## amorphous Si3N4 with 4.3×10¹⁴ cm⁻² NH2 and 4.3×10¹⁴ cm⁻² NH, full inhibitor layer of CF3COOH (bound by CF3COOH + NH2* → C2O2F3* + NH3), grafting density 3.4 molecules/nm², 1.16 nm² simulation cell
r2SCAN+rVV10 results
remark: one patch of a glass that a learned potential made; the slab has a lower form
⟨d(O–Si)⟩ for bonds to the surface: 1.70 Å
average Bader partial charge of the largest surface-bound fragment of a molecule: -0.88 e
difference in cell dipole moment, inhibited minus uninhibited surface (positive if its positive end points outward): -1.35 e Å

## the gas-phase reaction CoCp(CO)(SMe2) → CoCp(SMe2) + CO
ωB97M-V//PBE0-D3(BJ) results
remark: this method missed its lab check; unsure, as CCSD(T) disagrees; a ground state's spin is unsure
bond-breaking enthalpy at 298 K: 99.9 kJ mol⁻¹
Gibbs free energy of reaction at 298 K and 1 bar: 45 kJ mol⁻¹
Gibbs free energy of reaction at 500 K and 1 bar: 7 kJ mol⁻¹
Gibbs free energy of reaction at 700 K and 1 bar: -31 kJ mol⁻¹

## amorphous SiO2 with 4.1 OH per nm², reaction O-H* + Ru(cymene)(chd) → O-Ru(chd)(cymene·H)* (Ru(cymene)(chd) = (1,3-cyclohexadiene)(p-cymene)ruthenium) at a full inhibitor layer of acetic acid (bound by AcOH + OH* → C2H3O2* + H2O; 3.4 per nm²), less one molecule per cell,, 1.45 nm² cell
optB88-vdW//r2SCAN+rVV10 results
remark: not checked against measurements; an unconfirmed saddle; one patch of a glass that a learned potential made; the slab has a lower form
apparent barrier (transition state vs. separated reactants): 0.63 eV
activation barrier from the adsorbed state: 1.84 eV
ΔETS = ETS(with inhibitor) − ETS(without inhibitor), best site on each surface: 0.70 eV

## amorphous mixed oxide of indium, gallium and zinc in the atomic proportions 1:1:4, O atom (neighbours Zn at 1.94 Å (which has 4 O), In at 2.07 Å (5 O), In at 2.11 Å (5 O); 2.54 Å from the defect) at interstitial H (charge -1; as H on metal; nearest metals Ga at 1.6 Å, In at 2.2 Å, Zn at 2.5 Å, In at 3.4 Å and Ga at 3.5 Å)
HSE06 on r2SCAN geometries results
remark: such values missed their lab check; a learned potential made the glass; usually not the lowest form at this charge; includes a lasting rearrangement of the glass
¹⁷O quadrupolar coupling constant C_Q: 4.09 MHz
quadrupolar asymmetry: 0.55

## amorphous In-Ga-Zn oxide (In:Ga:Zn = 2:1:1), Ga atom (bonded to 4 O; 3.68 Å from the defect) at interstitial H (charge -1; as H on metal; nearest metals Ga at 1.6 Å, In at 2.1 Å, Ga at 2.9 Å, Ga at 3.3 Å and Ga at 3.7 Å)
LAK on r2SCAN geometries results
remark: such values missed their lab check; a learned potential made the glass; usually not the lowest form at this charge; includes a lasting rearrangement of the glass; the sign means little, as η is near 1
⁷¹Ga C_Q: -14.0 MHz

## Al(C2H5)3Cl* + Rh(CO)2* → Al(C2H5)2Cl* + Rh(C2H5)(CO)2* on RhAl(110) (Al/Rh termination)
rev-vdW-DF2 results
remark: this method puts whole depositions too far uphill
reaction energy for separately adsorbed reactants and products: -0.61 eV

## gas-phase reaction W(OiPr)6 + NH3 → W(NH2)(OiPr)5 + iPrOH
ωB97M(2)//PBE0-D3(BJ) results
remark: not checked against measurements
enthalpy change of the reaction at 298 K: 67.2 kJ mol⁻¹

## an O dangling bond (backed by two Hf) near the interface of amorphous HfO2 on monolayer WS2, 1.1 Å into the amorphous HfO2 from interface 2, total charge 0, reaction: O-H + H′2 → O-H′ + HH′
RPBE + transition-state theory with a kT/h prefactor results
remark: one path at one site in one model; not checked against measurements
log10 kf (kf in s⁻¹, ZPE-corrected) at 125 °C: -19.0
log10 kf (kf in s⁻¹, ZPE-corrected) at 400 °C: -5.7
log10 of the ZPE-corrected reverse rate constant in s⁻¹ at 125 °C: -19.0
log10 of the ZPE-corrected reverse rate constant in s⁻¹ at 400 °C: -5.7

## Co(CH2CHCH)(CO)3 adsorbed on the Co/Si-terminated CoSi(100) surface
optB88-vdW//rev-vdW-DF2 results
remark: the same calculation in rev-vdW-DF2 missed its lab check
formation energy referenced to solid Co and gas-phase CH4, H2O and H2: 6.77 eV

## migration of the B atom deeper into C54-type TiSi2 at its Si-terminated (111) surface, axes a < b < c, 1.5 B atoms/nm², from its most stable site on the surface to that up to 2.15 Å deep
BEEF-vdW + harmonic transition-state theory on rescaled rev-vdW-DF2 geometries and vibrations results
remark: not checked against measurements; the clean surface is partly reconstructed
log₁₀[k(200 °C)/s⁻¹]: 3.6
log₁₀[k(300 °C)/s⁻¹]: 5.2
log₁₀[k(400 °C)/s⁻¹]: 6.4

## peroxide O-O bond arising from self-trapping of holes (net charge +2) in amorphous In-Ga-Zn-O with [In]:[Ga]:[Zn] = 1:3:6, average for sites at the top of the valence band
r2SCAN meta-GGA results
remark: a learned potential made the glass; not checked against measurements, and a related check on crystals missed
(2+/0) level's depth below the conduction band minimum: 1.74 eV
(2+/0) level relative to the valence band maximum: -0.31 eV

## wurtzite GaN (space group P63mc), Fe on Ga's site next to interstitial N, charge -1, Cs symmetry, local vibrational mode: the highest of 3, mainly a stretch of N-N
PBEsol at r2SCAN's lattice results
harmonic frequency ω: 1125 cm⁻¹

## a-HfO2 functionalized with OH at 6.7 groups/nm², C atom (bonded to 3 H and C; the lower in binding energy of 2 such) of intact adsorbed iPrOH, coverage 0.84 × 10¹⁴ cm⁻²
HSE06 ΔSCF on r2SCAN+rVV10 geometries results
remark: not checked against measurements; one small patch, and a learned potential made the glass
core-level C 1s binding-energy shift (relative to C bonded to 3 H and C in gaseous iPrOH): -0.99 eV

## CH3N(CH)CH2* + O* → CH3N(C)CH2* + OH* step on the (110) surface of Mo
RPBE//rev-vdW-DF2 results
remark: not checked against measurements
reaction energy for separately adsorbed reactants and products: 0.74 eV

## diffusion of the Cu self-interstitial along the (101)[010] symmetric tilt grain boundary in θ-CuAl2
RPBE results
remark: not checked against measurements; a lower structure of the clean boundary exists
[010] migration barrier: 0.82 eV
[-101] migration barrier: 0.82 eV
excess migration barrier over bulk for the easiest direction: 0.22 eV
migration barrier in the easiest direction minus the bulk's, plus the segregation energy: -0.52 eV

## NF3 adsorbed on bare amorphous InGaZnO4, coverage 0.86 per nm², reacted: split into NO (with O from the surface, on O), F (on In and Zn) and 2 × F (on Ga), 3 F-N bonds opened
HSE06-D3//r2SCAN+rVV10 results
remark: not checked against measurements; one small patch, and a learned potential made the glass; other products may be lower
energy of reactive adsorption from the gas phase, negative for exothermic adsorption: -5.65 eV

## fluorinated rutile SnO2(110) surface with F coverage of 9.3 nm⁻², reaction Sn(acac)3* + F* + Hacac(g) → Sn(acac)4* + HF(g) at a top Sn atom (originally bonded to 5 O and 1 F), 1.29 nm² surface cell
HSE06-D3(BJ)//r2SCAN+rVV10 results
remark: not checked against measurements; a state may be metastable; crowded by its periodic images; sensitive to the slab's thickness
reaction energy of the ligand's uptake: 1.24 eV

## decomposition of surface-bound N2H4 to 2 surface-bound NH2 fragments on the Ir(211) facet
harmonic transition-state theory on optB88-vdW//rev-vdW-DF2 results
remark: the same calculation in rev-vdW-DF2 missed its lab check on barriers
200 °C forward rate constant, log10(k/s⁻¹): 12.6
300 °C forward rate constant, log10(k/s⁻¹): 12.8
400 °C forward rate constant, log10(k/s⁻¹): 12.9
log10 of the reverse rate constant in s⁻¹ at 300 °C, per site at unit coverages: -9.2
log10 of the fraction of gas-phase collisions with the surface that lead to reaction at 300 °C: 0.0

## 4H-SiC, Mn on the Si site (Mn_Si), 4H polytype, charge 0, spin 3/2, on the hexagonal site of Si, about C3v symmetry, nucleus: Si with 4 C at 1.87 to 1.89 Å, 3.12 Å from the atom with the most spin, mean of 3 alike
DD-PBE0 on HSE06 geometries results
remark: may be spin-contaminated; the isotropic part lacks core polarization
isotropic hyperfine interaction with the ²⁹Si nucleus: -14.6 MHz
²⁹Si dipolar hyperfine coupling T (A∥ = a_iso + 2T): -1.07 MHz

## porous low-k organosilicate glass (SiCOH) with two methyl groups per three Si atoms (simulated as Si27C18O45H54), one Xe atom, most stable site in a single supercell, center 3.23 Å from the nearest unperturbed host atom, shortest guest–host distance d(Xe–H) = 3.27 Å, static
r2SCAN+rVV10 results
remark: the glass is a bond-switching model
harmonic vibrational frequency of the guest's highest mode with the glass atoms frozen: 30 cm⁻¹
2nd highest harmonic normal-mode frequency of the gas species with the glass network fixed: 20 cm⁻¹
ω_harm of the guest (3rd highest mode, fixed host): 20 cm⁻¹

## clean (0001) facet of Ru, HfCl4 adsorbed on a full inhibitor layer of 2,2,6,6-tetramethyl-3,5-heptanedione (enol) (bound by Hthd → C11H19O2* + ½ H2; 1.9 per nm²), less one molecule per cell,, 1.57 nm² supercell
transition-state theory on r2SCAN+rVV10 results
remark: not checked against measurements; with estimated vibrations
Arrhenius activation energy Ea,des for desorption of the intact molecule, T = 250 °C: 2.98 eV
base-10 logarithm of the Arrhenius A factor for non-dissociative desorption in s⁻¹ at 250 °C: 17.6
log10 of the molecular desorption rate constant in s⁻¹ at 150 °C: -17.9
log10 of the molecular desorption rate constant in s⁻¹ at 250 °C: -11.1
log10 of the molecular desorption rate constant in s⁻¹ at 350 °C: -6.5

## CH2C adsorbate on Rh(111)
optB88-vdW//rev-vdW-DF2 results
remark: the same calculation in rev-vdW-DF2 missed its lab check
E_form using CH4 gas and H2 gas as references: 1.65 eV

## Mg1 Ru2 Sc3 (space group P4/mmm)
r2SCAN with spin–orbit coupling results
remark: not checked against measurements
Sharvin conductance per unit area through the (001) plane: 0.552 ×10¹⁵ S/m²
Sharvin conductance per unit area through the (100) plane: 0.521 ×10¹⁵ S/m²
Sharvin conductance per unit area through the (110) plane: 0.591 ×10¹⁵ S/m²
Sharvin conductance per unit area through the (101) plane: 0.567 ×10¹⁵ S/m²
Sharvin conductance per unit area through the (111) plane: 0.605 ×10¹⁵ S/m²
average Sharvin conductance per unit area over all plane orientations: 0.604 ×10¹⁵ S/m²

## bare (0001) surface of α-Al2O3, Si atom (bonded to 2 H and 2 N, and to O of the surface) of intact adsorbed SiH2(NEt2)2, coverage 0.73 × 10¹⁴ cm⁻²
r2SCAN+rVV10 results
remark: partly dissociated, with a bond stretched by over 18%
Si-H bond distance: 1.48 Å
length of the shortest silicon–nitrogen bond: 2.02 Å
longest Si–N bond length: 2.04 Å
Si(adsorbate)-O(surface) bond distance: 1.74 Å
height h above the top non-H atom of the adsorbate-free slab: 1.9 Å

## gaseous Ta(vinyl)F4, name: tetrafluoro(vinyl)tantalum
PBE0-D3(BJ)//ωB97X-D3(BJ) results
remark: not checked against measurements
vertical ionization potential: 11.10 eV
adiabatic ionisation potential (AIP): 9.67 eV
vertical first electron affinity: 0.72 eV
EA_ad: 1.28 eV
vertical detachment energy of the anion: 1.78 eV

## Cl2 on 2×1-reconstructed Si0.5Ge0.5(100) with both atoms of each dimer capped by one Cl, 0.82 intact molecules per nm²
r2SCAN+rVV10 results
remark: one random arrangement of the alloy; at best metastable, as a reacted form is lower in r2SCAN+rVV10
shortest non-bonded adsorbate Cl to surface Cl distance: 3.07 Å
largest Δr(Cl–Cl) upon adsorption: 0.011 Å

## gaseous BMe2(NEtMe), name: (ethylmethylamino)dimethylborane
ωB97M-V without VV10//ωB97X-D3(BJ) results
remark: not checked against measurements
mean static electronic polarisability: 13.0 Å³

## CH3NHCHCH2 adsorbate on Co(0001)
r2SCAN+rVV10//rev-vdW-DF2 results
remark: the same calculation in rev-vdW-DF2 missed its lab check on binding energies
ΔG_ads (harmonic approximation, 200 °C, 10 Pa): -0.25 eV
ΔG_ads (harmonic approximation, 300 °C, 10 Pa): 0.04 eV
ΔG_ads (harmonic approximation, 400 °C, 10 Pa): 0.32 eV

## clean (110) facet of W, reaction Mo(CO)6 → Mo(CO)5* + CO* at a full inhibitor layer of acetylacetone (enol) (bound by Hacac → C5H7O2* + ½ H2; 2.7 per nm²), 1.48 nm² surface unit cell, gas-phase pressure of 10 Pa
transition-state theory on r2SCAN+rVV10 results
remark: not checked against measurements; from a constrained structure, not a true saddle; other bonds change too; the inhibitors move aside, over an unknown barrier; the top may be a constrained point on the way into the layer; with estimated vibrations
Arrhenius activation energy of the surface reaction starting from the adsorbed state at 250 °C: 1.66 eV
lg(A/s⁻¹) for the forward reaction of the adsorbed reactant, T = 250 °C: 10.4
log10 of the first-order rate constant for reaction of the adsorbed species, in s⁻¹, at 250 °C: -5.6
decadic logarithm of the reverse reaction rate constant, k in s⁻¹, at 250 °C: 0.0
log10 of forward reaction events per site per second at 250 °C, disregarding the reverse reaction: -14.8

## Ba1 Sn5 (space group P6/mmm), structure optimized with r2SCAN
DFT (PBEsol) results
average Fermi velocity: 10.4 ×10⁵ m/s

## Cl-covered Al3Ti(110) surface with Al termination (atomic Cl adlayer), surface cell area 1.4 nm²
optB88-vdW//rev-vdW-DF2 results
remark: not checked against measurements; the surface itself rearranges; at best metastable in rev-vdW-DF2; lies above a mixture of thinner and denser layers in rev-vdW-DF2
mean formation energy per adsorbate at 7.1 per nm², against Cl2(g): -2.28 eV

## AlH2I(ads) on Al3Ta(110) with Al termination
optB88-vdW//rev-vdW-DF2 results
remark: the same calculation in rev-vdW-DF2 missed its lab check
binding energy to the surface (negative if bound): -2.22 eV
formation energy E_f with respect to solid aluminum and gaseous HI and H2: -2.47 eV